{"formula": "Al5GaSe6", "case": "sheet", "xc": "LAK", "remark": "doubtful", "VBM depth below vacuum [eV]": 6.06}
{"formula": "CdI2-type tin(IV) selenide", "xc": "PBE+D3(BJ)", "orientationally averaged effective hole mass (harmonic average) [m_e]": 0.504}
{"formula": "YSc4N5", "sg": "R-3m, No. 166", "xc": "PBEsol", "lattice parameter a [Å]": 3.214, "lattice constant c [Å]": 39.38}
{"formula": "HfZrC2", "sg": "P-6m2", "case": "(11-20) surface, 10.0 Å film", "xc": "PBEsol", "nearest-neighbor distance averaged over all atoms [Å]": 2.243, "z_max − z_min of the slab's atomic positions [Å]": 8.315, "shortest nearest-neighbor distance [Å]": 2.141}
{"formula": "K3B2TaNb2O12", "sg": "Amm2, No. 38", "xc": "PBEsol", "ΔHf [eV atom⁻¹]": -2.64}
{"formula": "(001)-oriented LiAgF4 surface", "sg": "P21/c, No. 14", "case": "12.1 Å thick", "xc": "HSE06@PBE", "VBM depth below vacuum [eV]": 10.22}
{"formula": "Si7C", "sg": "P-43m, No. 215", "xc": "PBEsol", "average volume per atom [Å³ per atom]": 17.4}
{"formula": "In4Se3S", "sg": "P3m1", "case": "As substituting for Se (site 1 of 3), 1 in 12", "xc": "PBE+D3(BJ)", "remark": "doubtful: the moment doesn't fit the electron count, so bands are partly filled on this k-mesh", "M_tot per cell [μB]": 0.555, "maximum atom-resolved spin moment [μB]": 0.059}
{"formula": "TaCo3", "case": "(0001) film, about 10 Å thick, with Ag for the outermost Co", "xc": "r2SCAN", "DOS near EF (about ±0.2 eV) [states/eV per atom]": 0.484, "spin polarization near the Fermi level [%]": -26.60, "maximum atom-resolved spin moment [μB]": 1.007}
{"formula": "orthorhombic PtSi", "sg": "Pnma", "case": "(001) surface, 8.9 Å film", "xc": "PBEsol", "surface energy [J/m^2]": 1.73}
{"formula": "(010)-oriented Ta2WMo2 surface", "sg": "Fmmm, No. 69", "case": "4.6 Å thick", "xc": "PBEsol", "workfunction [eV]": 4.66}
{"formula": "wolframite-type scandium orthotantalate", "xc": "r2SCAN", "lattice parameter a [Å]": 4.816, "unit cell dimension b [Å]": 5.703, "lattice constant c [Å]": 5.125, "theoretical density [g/cm³]": 6.842, "nearest-neighbor distance averaged over all atoms [Å]": 1.957, "angle β between the conventional lattice vectors a and c [°]": 91.43}